First-principles data

crystal & space group & case & method & remark & result \\
\hline
HfZrO$_4$ & Pc & $\mathrm{N_{O}}$-$\mathrm{N_{O}}$ associate, polar orthorhombic phase, Hf and Zr in alternate (001) planes, charge +1, spin 1/2, on the O site with 1 Hf and 2 Zr at a mean 2.11 Å and the O site with 1 Hf and 2 Zr at a mean 2.11 Å, about C1 symmetry, nucleus: Hf with 6 O at 2.04 to 2.25 Å and 1 N at 2.34 Å, 3.18 Å from the atom with the most spin & DD-PBE0 on HSE06 geometries & - & local spin population from Voronoi analysis 0.036 electrons \\
4H-SiC & - & $\mathrm{Al_{Si}}$-$\mathrm{Cl_{C}}$ associate, 4H polytype, charge -1, spin 1/2, on the hexagonal site of C and the quasi-cubic site of Si, about C1 symmetry, nucleus: Si with 4 C at 1.88 to 1.90 Å, 2.65 Å from the atom with the most spin & DD-PBE0 on HSE06 geometries & - & local spin population from Voronoi analysis 0.056 electrons \\
monoclinic ZrO2 & P21/c & Ni on Zr's site, charge -2, spin 1, about C1 symmetry, nucleus: Ni with 5 O at 1.98 to 2.27 Å, part of the defect and with the most spin & DD-PBE0 on HSE06 geometries & - & local spin population from Voronoi analysis 1.745 electrons \\
Si-I & - & $\mathrm{Au_{Si}}$-$\mathrm{S_{Si}}$ associate, charge 0, spin 1/2, about Cs symmetry, nucleus: Si with 4 Si at 2.35 to 2.36 Å, 5.86 Å from the atom with the most spin, mean of 2 alike & DD-PBE0 on HSE06 geometries & - & local spin population from Voronoi analysis 0.015 electrons \\
monoclinic HfO$_2$ & - & $\mathrm{Sc_{Hf}}$-$\mathrm{W_{Hf}}$ associate, charge -1, spin 1, about C1 symmetry, nucleus: Hf with 7 O at 2.04 to 2.24 Å, 3.41 Å from the atom with the most spin & r2SCAN on HSE06 geometries & - & local spin population from Voronoi analysis 0.004 electrons \\
hexagonal La2O3 & P-3m1 & Ge on La's site next to N on O's site, charge +1, spin 1/2, on the O site with 4 La at a mean 2.39 Å, about C1 symmetry, nucleus: La with 6 O at 2.36 to 2.69 Å and 1 N at 2.73 Å, 2.73 Å from the atom with the most spin & PBEsol on HSE06 geometries & this charge is never the stable one & local spin population from Voronoi analysis 0.015 electrons \\
diamond-cubic Ge & - & vanadium at an interstitial site, at the measured lattice, charge +2, spin 3/2, about Td symmetry, nucleus: Ge with 4 Ge at 2.44 to 2.45 Å, 6.19 Å from the atom with the most spin, mean of 12 alike & HSE06 & - & local spin population from Voronoi analysis 0.002 electrons \\
tetragonal rutile SnO$_2$ & - & $\mathrm{In_{Sn}}$, charge +1, spin 1, about C2v symmetry, nucleus: Sn with 6 O at 2.05 to 2.08 Å, 3.64 Å from the atom with the most spin, mean of 4 alike & PBEsol on HSE06 geometries & not a gapped ground state in this method & local spin population from Voronoi analysis -0.001 electrons \\
rutile TiO$_2$ & - & $\mathrm{Rh_{Ti}}$, charge 0, spin 1/2, about C2h symmetry, nucleus: Ti with 6 O at 1.92 to 1.99 Å, 3.58 Å from the atom with the most spin, mean of 4 alike & DD-PBE0 on HSE06 geometries & - & local spin population from Voronoi analysis 0.001 electrons \\
zinc-blende GaP & - & $\mathrm{V_{Ga}}$-$\mathrm{H_{i}}$ associate, charge -1, spin 1/2, about Cs symmetry, nucleus: P with 3 Ga at 2.32 to 2.34 Å, 3.67 Å from the atom with the most spin, mean of 2 alike & HSE06 & - & local spin population from Voronoi analysis 0.048 electrons; atomic s spin population ρ$_s$ (PAW sphere) 0.005 electrons; p-orbital spin population in the atom's PAW sphere 0.025 electrons \\
2H-AlN & - & $\mathrm{Mo_{Al}}$, charge -1, spin 2, about C1 symmetry, nucleus: Al with 4 N at 1.86 to 1.91 Å, 3.17 Å from the atom with the most spin & DD-PBE0 on HSE06 geometries & - & local spin population from Voronoi analysis 0.019 electrons \\
zinc-blende SiGe & - & $\mathrm{Y_{Si}}$, an ordered alloy, charge 0, spin 1/2, about Cs symmetry, nucleus: Si with 4 Ge at 2.38 to 2.41 Å, 5.28 Å from the atom with the most spin, mean of 2 alike & HSE06 & sensitive to the k-mesh & local spin population from Voronoi analysis 0.005 electrons; atomic s spin population ρ$_s$ (PAW sphere) 0.001 electrons; p-orbital spin population in the atom's PAW sphere 0.001 electrons; atomic d spin population ρ$_d$ (PAW sphere) 0.001 electrons \\